When a surface Ru atom (bonded to H, 6 Al and 4 Ru, and to C of the adsorbate; 0.1 Å above the adsorbate-free surface's top heavy atom) beside reacted HCOOH (split into CHO2 (on Al and Ru) and H (on Ru)) on clean RuAl(110) surface (surface coverage 1.00 nm⁻²) is calculated with PBEsol ΔSCF on r2SCAN+rVV10 geometries (remark: its lab check passed, but had no case like this; other products may be lower), the E_B(Ru 3d5/2) − E_B(substrate Ru 3d5/2) is 0.44 eV.